DFT results

According to GGA-PBE, the (110) surface plane of γ-LiBO2 (8.9 Å film) has a mean distance to the nearest neighbour of 1.562 Å, a distance between the film's outermost nuclei of 7.989 Å and a shortest distance between two atoms of 1.324 Å.
At the GGA-PBEsol level, the (100) surface plane of ZnPtZr4 (C2/m, No. 12) (5.4 Å film) shows a mean distance to the nearest neighbour of 2.753 Å, a distance between the film's outermost nuclei of 3.165 Å and a shortest distance between two atoms of 2.727 Å.